First-principles data

According to r2SCAN+rVV10, BaCa₂PSb (space group P4mm, No. 99) has a 298 K rms displacement ⟨u_c²⟩^(1/2) of barium atoms of 0.125 Å, an rms vibrational amplitude of barium in a direction perpendicular to c at 298 K of 0.158 Å, a 298 K rms displacement ⟨u_c²⟩^(1/2) of calcium atoms of 0.160 Å, an rms vibrational amplitude of calcium in a direction perpendicular to c at 298 K of 0.110 Å, a 298 K rms displacement ⟨u_c²⟩^(1/2) of antimony atoms of 0.146 Å and an rms vibrational amplitude of antimony in a direction perpendicular to c at 298 K of 0.116 Å.
According to DFT (r2SCAN), La₂O₆RhSc (space group P2₁/c, No. 14) has a root-mean-square displacement of rhodium atoms along a at 298 K of 0.053 Å, a Rh rms displacement from equilibrium along b, ⟨u_b²⟩^(1/2), at 298 K of 0.052 Å, a 298 K rms displacement ⟨u_c²⟩^(1/2) of rhodium atoms of 0.052 Å, a root-mean-square displacement of oxygen atoms along a at 298 K of 0.082 Å, an O rms displacement from equilibrium along b, ⟨u_b²⟩^(1/2), at 298 K of 0.085 Å and a 298 K rms displacement ⟨u_c²⟩^(1/2) of oxygen atoms of 0.083 Å.
According to DFT (r2SCAN), N₂Sr₂Zn (space group I4/mmm, No. 139) has a 298 K rms displacement ⟨u_c²⟩^(1/2) of strontium atoms of 0.086 Å, an rms vibrational amplitude of strontium in a direction perpendicular to c at 298 K of 0.086 Å, a 298 K rms displacement ⟨u_c²⟩^(1/2) of zinc atoms of 0.080 Å, an rms vibrational amplitude of zinc in a direction perpendicular to c at 298 K of 0.094 Å, a 298 K rms displacement ⟨u_c²⟩^(1/2) of nitrogen atoms of 0.087 Å and an rms vibrational amplitude of nitrogen in a direction perpendicular to c at 298 K of 0.101 Å.
At the r2SCAN+rVV10 level, AgPRb₂S₄ (space group P-1, No. 2) shows a root-mean-square displacement of rubidium atoms along a at 298 K of 0.167 Å, a Rb rms displacement from equilibrium along b, ⟨u_b²⟩^(1/2), at 298 K of 0.161 Å, a 298 K rms displacement ⟨u_c²⟩^(1/2) of rubidium atoms of 0.182 Å, a root-mean-square displacement of silver atoms along a at 298 K of 0.177 Å, an Ag rms displacement from equilibrium along b, ⟨u_b²⟩^(1/2), at 298 K of 0.205 Å and a 298 K rms displacement ⟨u_c²⟩^(1/2) of silver atoms of 0.152 Å.
According to DFT (r2SCAN), RbHo2Cu3S5 (space group Cmcm) has a root-mean-square displacement of copper atoms along a at 298 K of 0.109 Å, a Cu rms displacement from equilibrium along b, ⟨u_b²⟩^(1/2), at 298 K of 0.124 Å, a 298 K rms displacement ⟨u_c²⟩^(1/2) of copper atoms of 0.195 Å, a root-mean-square displacement of sulfur atoms along a at 298 K of 0.085 Å, a S rms displacement from equilibrium along b, ⟨u_b²⟩^(1/2), at 298 K of 0.088 Å and a 298 K rms displacement ⟨u_c²⟩^(1/2) of sulfur atoms of 0.091 Å.
At the r2SCAN+rVV10 level, AsBr₂PSr₄ (space group P2/m, No. 10) shows a root-mean-square displacement of strontium atoms along a at 298 K of 0.104 Å, a Sr rms displacement from equilibrium along b, ⟨u_b²⟩^(1/2), at 298 K of 0.103 Å, a 298 K rms displacement ⟨u_c²⟩^(1/2) of strontium atoms of 0.107 Å, a root-mean-square displacement of arsenic atoms along a at 298 K of 0.093 Å, an As rms displacement from equilibrium along b, ⟨u_b²⟩^(1/2), at 298 K of 0.094 Å and a 298 K rms displacement ⟨u_c²⟩^(1/2) of arsenic atoms of 0.114 Å.
At the DFT (r2SCAN) level, orthorhombic CaGeO₃ perovskite shows a root-mean-square displacement of calcium atoms along a at 298 K of 0.077 Å, a Ca rms displacement from equilibrium along b, ⟨u_b²⟩^(1/2), at 298 K of 0.074 Å, a 298 K rms displacement ⟨u_c²⟩^(1/2) of calcium atoms of 0.074 Å, a root-mean-square displacement of germanium atoms along a at 298 K of 0.051 Å, a Ge rms displacement from equilibrium along b, ⟨u_b²⟩^(1/2), at 298 K of 0.051 Å and a 298 K rms displacement ⟨u_c²⟩^(1/2) of germanium atoms of 0.052 Å.
According to r2SCAN+U, CaMnO₇P₂ (space group P-1, No. 2) has a root-mean-square displacement of phosphorus atoms along a at 298 K of 0.079 Å, a P rms displacement from equilibrium along b, ⟨u_b²⟩^(1/2), at 298 K of 0.070 Å, a 298 K rms displacement ⟨u_c²⟩^(1/2) of phosphorus atoms of 0.073 Å, a root-mean-square displacement of oxygen atoms along a at 298 K of 0.103 Å, an O rms displacement from equilibrium along b, ⟨u_b²⟩^(1/2), at 298 K of 0.092 Å and a 298 K rms displacement ⟨u_c²⟩^(1/2) of oxygen atoms of 0.095 Å.
At the DFT (r2SCAN) level, Li₂O₃Ta (space group C2/m, No. 12) shows a root-mean-square displacement of oxygen atoms along a at 298 K of 0.080 Å, an O rms displacement from equilibrium along b, ⟨u_b²⟩^(1/2), at 298 K of 0.076 Å and a 298 K rms displacement ⟨u_c²⟩^(1/2) of oxygen atoms of 0.080 Å.
At the DFT (r2SCAN) level, InVO4 (space group Cmcm) shows a root-mean-square displacement of oxygen atoms along a at 298 K of 0.094 Å, an O rms displacement from equilibrium along b, ⟨u_b²⟩^(1/2), at 298 K of 0.095 Å and a 298 K rms displacement ⟨u_c²⟩^(1/2) of oxygen atoms of 0.092 Å.
According to DFT (r2SCAN), Al₁₀Ba₃O₂₀Pd (space group C2/m, No. 12) has a root-mean-square displacement of aluminum atoms along a at 298 K of 0.067 Å, an Al rms displacement from equilibrium along b, ⟨u_b²⟩^(1/2), at 298 K of 0.064 Å, a 298 K rms displacement ⟨u_c²⟩^(1/2) of aluminum atoms of 0.062 Å, a root-mean-square displacement of oxygen atoms along a at 298 K of 0.085 Å, an O rms displacement from equilibrium along b, ⟨u_b²⟩^(1/2), at 298 K of 0.079 Å and a 298 K rms displacement ⟨u_c²⟩^(1/2) of oxygen atoms of 0.082 Å.
According to r2SCAN+rVV10, BaCl₆Na₄ (space group Cmcm, No. 63) has a root-mean-square displacement of sodium atoms along a at 298 K of 0.146 Å, a Na rms displacement from equilibrium along b, ⟨u_b²⟩^(1/2), at 298 K of 0.144 Å, a 298 K rms displacement ⟨u_c²⟩^(1/2) of sodium atoms of 0.137 Å, a root-mean-square displacement of barium atoms along a at 298 K of 0.097 Å, a Ba rms displacement from equilibrium along b, ⟨u_b²⟩^(1/2), at 298 K of 0.147 Å and a 298 K rms displacement ⟨u_c²⟩^(1/2) of barium atoms of 0.142 Å.